Simulation summary

With PBEsol on HSE06 geometries, we obtain for Sn on Al's site in wurtzite AlN (space group P63mc) (charge 0, spin 1/2, about Cs symmetry) (remark: this charge is never the stable one) an integrated spin density summed over all Al sites of 0.17 electrons, an integrated spin density summed over all N sites of 0.59 electrons and an integrated spin density summed over all Sn sites of 0.23 electrons.